First-principles data

Ca2Cu4ZnGe3 [P-4m2], neutral Ge vacancy (5-fold site), 30-atom cell by r²SCAN -> average outward displacement of the defect's nearest neighbors -0.443 Å, maximum host-atom displacement 2.723 Å
Ru<sub>6</sub>V<sub>5</sub>Zn(010) slab [Cmmm, no. 65], 12.6 Å slab by r2SCAN+SOC -> work function 4.90 eV